Calculated properties

Calculations on a C atom (in CH3Al; bonded to 3 H and Al) of reacted AlHMe2 (split into CH3Al (on Co), H (on Co) and CH3 (on Co)) on bare Co(0001) (coverage 1.19 per nm²) with RPBE ΔSCF on r²SCAN+rVV10 geometries (remark: not checked against measurements; other products may be lower; the hole is probably overscreened in this small cell) yield a core-level C 1s binding-energy shift (relative to C bonded to 3 H and Al in gaseous AlHMe2, after adding the adsorbate-free surface's work function) of -1.12 eV.
With HSE06 ΔSCF on r²SCAN+rVV10 geometries, we obtain for a C atom (in C2H6Al; bonded to 3 H and Al; one of 2 alike) of reacted AlMe3 (split into C2H6Al (on Si) and CH3 (on Si)) on bare Si(111), with adatoms and rest atoms (2×2) (areal coverage of 0.65 per square nanometer) (remark: not checked against measurements; the real surface's full reconstruction is left out; other products may be lower) a C 1s core-level shift with respect to C bound to 3 H and Al in gaseous TMA of -1.96 eV.
With RPBE ΔSCF on r²SCAN+rVV10 geometries, we obtain for a C atom (bonded to 2 H, N and C; one of 6 alike) of intact adsorbed Ta(NtBu)(NEt2)3 on Mo(110) (clean surface) (areal coverage of 0.65 per square nanometer) (remark: not checked against measurements) a core-level C 1s binding-energy shift (relative to C bonded to 2 H, N and C in gaseous Ta(NtBu)(NEt2)3, a mean over 6 such atoms, after adding the adsorbate-free surface's work function) of -0.86 eV.
With HSE06 ΔSCF on r²SCAN+rVV10 geometries, we obtain for a C atom (in C2H5Zn; bonded to 3 H and C) of reacted ZnEt2 (split into C2H5Zn (on Ge) and C2H5 (on Si)) on bare Si0.5Ge0.5(100), with buckled dimers (p(2×2)) (coverage 0.82 per nm²) (remark: not checked against measurements; one random arrangement of the alloy; other products may be lower) a C 1s core-level shift (CLS) relative to C bonded to 3 H and C in gas-phase ZnEt2 of -0.94 eV.
With PBEsol ΔSCF on r²SCAN+rVV10 geometries, we obtain for a C atom (in CH2O; bonded to 2 H and O, and to Rh of the surface) of the adsorbed product of the step OMe* → H2C=O* + H* (earlier: OMe is adsorbed alone) on Rh(111) (clean surface) (areal coverage of 1.01 per square nanometer) (remark: not checked against measurements; the product may have lower forms) a core-level C 1s binding-energy shift (relative to C bonded to 3 H and O in gaseous MeOH, after adding the adsorbate-free surface's work function) of -2.66 eV.
Calculations on a C atom (in C2H6Al; bonded to 3 H and Al) of reacted AlMe3 (split into C2H6Al (on Al and O) and CH3 (on Al)) on hydroxylated (1-102) surface of α-Al2O3 with OH coverages of 4.1 nm⁻² (terminal) and 4.1 nm⁻² (bridging) (areal coverage of 0.82 per square nanometer) with r²SCAN ΔSCF on r²SCAN+rVV10 geometries (remark: not checked against measurements; other products may be lower) yield a C 1s core-level shift with respect to C bound to 3 H and Al in gaseous TMA of -1.00 eV, an initial-state contribution to ΔEB(C 1s), referenced to the C site with one Al and 3 H neighbors in Al(CH3)3(g) of -0.11 eV and a final-state effect on the carbon 1s binding-energy shift relative to carbon bonded to 3 H and Al in gas-phase TMA of -0.89 eV.
Calculations on a C atom (in C5H2F6O2; bonded to 2 C and O) of reacted hexafluoroacetylacetone (enol) (turned into C5H3F6O3 (with OH from the slab, on Ge)) on Ge(100)-(2×1), with one OH and one H on each dimer, and every OH on the same side of the row (coverage 0.78 per nm²) with PBEsol ΔSCF on r²SCAN+rVV10 geometries (remark: not checked against measurements; other products may be lower; less sure, as electrons probably drifted into a level that the hole pulls down) yield a C 1s binding energy shift relative to C bonded to O and 2 C in gas-phase Hhfac (heavy-atom neighbors at 1.31, 1.36 and 1.52 Å) of -2.55 eV.
Calculations on a C atom (in C5H6HfO; bonded to H, 2 C and Hf; one of 5 alike) of the adsorbed product of the step (O)2Hf(C5H5)(NMe2)* + H2O → (O)2Hf(C5H5)(OH)* + HNMe2 (earlier: HfCp(NMe2)3 binds at O-H and loses NMe2 as HNMe2, then the grafted group loses NMe2 as HNMe2 to another O-H) on (-111)-oriented monoclinic HfO2 after surface hydroxylation (2.3 × 10¹⁴ terminal and 2.3 × 10¹⁴ bridging OH groups/cm²) (areal coverage of 0.76 per square nanometer) with PBEsol ΔSCF on r²SCAN+rVV10 geometries (remark: not checked against measurements; the product may have lower forms) yield a shift in carbon 1s binding energy from that of carbon bonded to H, 2 C and Hf in gaseous cyclopentadienyltris(dimethylamido)hafnium of -0.21 eV.
With r²SCAN ΔSCF on r²SCAN+rVV10 geometries, we obtain for a C atom (in C2H6In; bonded to 3 H and In; one of 2 alike) of the adsorbed product of the step InMe3 → InMe2* + Me* on W(110) (clean surface) (areal coverage of 0.88 per square nanometer) (remark: not checked against measurements; the product may have lower forms) a chemical shift ΔEb of the C 1s core level, vacuum-referenced by adding the adsorbate-free surface's work function, relative to C bound to 3 H and In in an isolated In(CH3)3 molecule of -1.50 eV, an initial-state part of the C 1s shift (relative to C bonded to 3 H and In in gaseous InMe3, after adding the adsorbate-free surface's work function) of 0.84 eV and a final-state (screening) part of the C 1s shift (relative to C bonded to 3 H and In in gaseous InMe3, after adding the adsorbate-free surface's work function) of -2.34 eV.
Calculations on a C atom (bonded to 3 H and Ga; one of 2 alike) of intact adsorbed GaMe2Cl on (101) face of alpha-cristobalite SiO2 carrying 4.9 hydroxyls per square nanometre as single silanols (areal coverage of 0.61 per square nanometer) with r²SCAN ΔSCF on r²SCAN+rVV10 geometries (remark: not checked against measurements) yield a core-level C 1s binding-energy shift (relative to C bonded to 3 H and Ga in gaseous GaMe2Cl) of -0.90 eV, an initial-state part of the C 1s shift (relative to C bonded to 3 H and Ga in gaseous GaMe2Cl) of -0.31 eV and a final-state (screening) part of the C 1s shift (relative to C bonded to 3 H and Ga in gaseous GaMe2Cl) of -0.59 eV.
Calculations on a C atom (in C8H13Pt; bonded to H, 2 C and Pt; one of 4 alike) of the adsorbed product of the step Pt(MeCp)Me3 → Pt(MeCp)Me2* + Me* on Cu(111) (clean surface) (areal coverage of 1.14 per square nanometer) with r²SCAN ΔSCF on r²SCAN+rVV10 geometries (remark: not checked against measurements; the product may have lower forms; the hole is probably overscreened in this small cell; a charge-transfer final state, so the main line may lie higher) yield a core-level C 1s binding-energy shift (relative to C bonded to H, 2 C and Pt in gaseous Pt(MeCp)Me3, C-C 1.43 Å, C-Pt 2.33 Å, after adding the adsorbate-free surface's work function) of -0.62 eV and a final-state (screening) part of the C 1s shift (relative to C bonded to H, 2 C and Pt in gaseous Pt(MeCp)Me3, C-C 1.43 Å, C-Pt 2.33 Å, after adding the adsorbate-free surface's work function) of -2.08 eV.
Calculations on interstitial Ti in 4H-SiC [P63mc] (4H polytype, charge +4, atom: C with 4 Si at 1.94 to 2.11 Å and 1 Ti at 1.97 Å, 2.0 Å from the defect) with r²SCAN ΔSCF (remark: such values missed their lab check) yield a C 1s XPS chemical shift vs. the equivalent site in the defect-free crystal of 2.72 eV, a ΔEB(C 1s) relative to the perfect-crystal C site average of 2.70 eV, an initial-state component of the carbon 1s XPS chemical shift, referenced to the same crystallographic site in the defect-free host of 3.17 eV and a core-hole screening component of the carbon 1s XPS chemical shift vs. the same crystallographic site in the defect-free crystal of -0.45 eV.
Calculations on a C atom (bonded to 3 H and C; one of 2 alike) of intact adsorbed acetylacetone (enol) on bare GaN(10-10) (coverage 1.01 per nm²) with HSE06 ΔSCF on r²SCAN+rVV10 geometries (remark: not checked against measurements; at best metastable, as a reacted form is lower) yield a core-level C 1s binding-energy shift relative to C bonded to 3 H and C in gaseous Hacac, a mean over 2 such atoms of -1.54 eV.
Calculations on a C atom (bonded to 2 H, N and C) of intact adsorbed HNEtMe on bare Ir(111) (coverage 0.98 per nm²) with RPBE ΔSCF on r²SCAN+rVV10 geometries (remark: not checked against measurements) yield a core-level C 1s binding-energy shift (relative to C bonded to 2 H, N and C in gaseous HNEtMe, after adding the adsorbate-free surface's work function) of -0.40 eV.
With r²SCAN ΔSCF on r²SCAN+rVV10 geometries, we obtain for a C atom (in C2H6N; bonded to 3 H and N, and to La of the surface; C-N 1.45 Å, C-surface La 3.11 Å) of the adsorbed product of the step Hf(NMe2)4 → Hf(NMe2)3* + NMe2* on bare hexagonal La2O3(0001) surface (areal coverage of 0.83 per square nanometer) (remark: not checked against measurements; the product may have lower forms; a little less sure, as it converged slowly) a C 1s binding-energy shift relative to gas-phase Hf(NMe2)4 (C bonded to 3 H and N), averaged over 8 atoms of this kind of -0.62 eV and a ΔEFS for C 1s relative to C bonded to 3 H and N in gaseous Hf(NMe2)4, mean of 8 such atoms of -1.32 eV.
With RPBE ΔSCF on r²SCAN+rVV10 geometries, we obtain for a C atom (bonded to O and Co; one of 2 alike) of intact adsorbed CoCp(CO)2 on Al(111) (clean surface) (areal coverage of 0.91 per square nanometer) (remark: not checked against measurements; partly dissociated, with a bond stretched by over 18%) a C 1s binding energy plus the adsorbate-free surface's work function, minus the 1s binding energy of C bonded to O and Co in gas-phase CoCp(CO)2 of -2.61 eV.
Calculations on a C atom (bonded to 2 H, N and C; C-N 1.50 Å, C-C 1.52 Å; one of 2 alike) of intact adsorbed SiH2(NEt2)2 on amorphous InGaZnO4 with a surface OH density of 6.9 nm⁻² (areal coverage of 0.43 per square nanometer) with r²SCAN ΔSCF on r²SCAN+rVV10 geometries (remark: not checked against measurements; one small patch, and a learned potential made the glass; the surface is metastable, as it has a lower form; at best metastable, as a reacted form is lower; a bond of the surface opens) yield a ΔBE C 1s vs. C bonded to 2 H, N and C in SiH2(NEt2)2(g) of -0.84 eV, an initial-state part of the C 1s shift (relative to C bonded to 2 H, N and C in gaseous SiH2(NEt2)2) of 0.20 eV and a final-state (screening) part of the C 1s shift (relative to C bonded to 2 H, N and C in gaseous SiH2(NEt2)2) of -1.04 eV.
Calculations on a C atom (bonded to 4 Si at 1.87 to 1.89 Å; 3.2 Å from the defect's centre; 3.7 Å into the 4H-SiC from the interface) at a C vacancy (charge 0; 5.6 Å into the 4H-SiC from the interface) in a stack of SiO2/4H-SiC(1-100) with HSE06 ΔSCF (remark: atoms' shifts narrowly missed their lab check; one small model of the interface) yield a C 1s XPS chemical shift from the mean binding energy in the defect-free 4H-SiC interior of -0.11 eV.
With r²SCAN ΔSCF on r²SCAN+rVV10 geometries, we obtain for a C atom (in C12H33HfN4, which has no bond to the surface; bonded to 2 H, N and C; C-N 1.50 Å, C-C 1.51 Å; one of 3 alike) of reacted Hf(NEtMe)4 (turned into C12H33HfN4 (with H from the slab, with no bond to the surface)) on H/Ru(0001) (1 ML, fcc hollow) (areal coverage of 0.63 per square nanometer) (remark: not checked against measurements; other products may be lower; the hole is probably overscreened in this small cell) a core-level C 1s binding-energy shift (relative to C bonded to 2 H, N and C in gaseous Hf(NEtMe)4, after adding the adsorbate-free surface's work function) of 0.86 eV and a final-state (screening) part of the C 1s shift (relative to C bonded to 2 H, N and C in gaseous Hf(NEtMe)4, after adding the adsorbate-free surface's work function) of -1.44 eV.
With HSE06 ΔSCF on r²SCAN+rVV10 geometries, we obtain for a C atom (in C9H24HfN3; bonded to 3 H and N; C-N 1.45 Å) of the adsorbed product of the step N-H* + Hf(NEtMe)4 → N-Hf(NEtMe)3* + HNEtMe on β-Si3N4(0001) slab terminated by 6.0 NH2 and 6.0 NH per square nanometer of surface (areal coverage of 0.67 per square nanometer) (remark: not checked against measurements; the product may have lower forms) a core-level C 1s binding-energy shift relative to C bonded to 3 H and N in gaseous Hf(NEtMe)4, a mean over 4 such atoms of -1.30 eV.
Calculations on a C atom (in C6H17HfN2O; bonded to 3 H and N; one of 2 alike) of the adsorbed product of the step O-Hf(NEtMe)3* + H2O → O-Hf(NEtMe)2(OH)* + HNEtMe (earlier: Hf(NEtMe)4 binds at O-H and loses NEtMe as HNEtMe) on hydroxylated monoclinic ZrO2(001), with 7.5 bridging OH per nm² (coverage 0.93 per nm²) with PBEsol ΔSCF on r²SCAN+rVV10 geometries (remark: not checked against measurements; the product may have lower forms) yield a core-level C 1s binding-energy shift relative to C bonded to 3 H and N in gaseous Hf(NEtMe)4, a mean over 4 such atoms of -0.63 eV.
Calculations on a C atom (in C2H5; bonded to 2 H and C, and to Zn of the surface) of reacted ZnEt2 (split into C2H5Zn (on O) and C2H5 (on Zn)) on hydroxylated (0001) slab of wurtzite ZnO (bridging OH: 5.6 nm⁻²) (areal coverage of 0.92 per square nanometer) with r²SCAN ΔSCF on r²SCAN+rVV10 geometries (remark: not checked against measurements; the slab has an unscreened polarization field; other products may be lower) yield a C 1s BE shift from C bonded to 2 H, C and Zn in gaseous ZnEt2 of -3.02 eV, a ΔEi for C 1s relative to C bonded to 2 H, C and Zn in gaseous ZnEt2 of -1.42 eV and a final-state (screening) part of the C 1s shift (relative to C bonded to 2 H, C and Zn in gaseous ZnEt2) of -1.60 eV.
With r²SCAN ΔSCF on r²SCAN+rVV10 geometries, we obtain for a C atom (in CHO2; bonded to H and 2 O, and to 2 Ti of the surface) of reacted HCOOH (split into CHO2 (on Ti) and H (on Ti)) on Ti(0001) (clean surface) (areal coverage of 0.84 per square nanometer) (remark: not checked against measurements; other products may be lower) a C 1s CLS after adding the surface's pre-adsorption work function (ref. C bonded to H and 2 O in HCOOH gas) of -4.27 eV, an initial-state part of the C 1s shift (relative to C bonded to H and 2 O in gaseous HCOOH, after adding the adsorbate-free surface's work function) of 0.03 eV and a final-state (screening) part of the C 1s shift (relative to C bonded to H and 2 O in gaseous HCOOH, after adding the adsorbate-free surface's work function) of -4.30 eV.
Calculations on a C atom (in C5H5; bonded to H and 2 C; C-C 1.39 to 1.43 Å; one of 2 alike) of reacted NiCp2 (split into C5H5Ni (on N) and C5H5 (on Ti)) on bare TiN(100) (coverage 0.86 per nm²) with PBEsol ΔSCF on r²SCAN+rVV10 geometries (remark: not checked against measurements; other products may be lower) yield an EB(C 1s) + Φ(adsorbate-free surface) − EB(C 1s of C bonded to 4 H in gas-phase CH4) of -4.05 eV.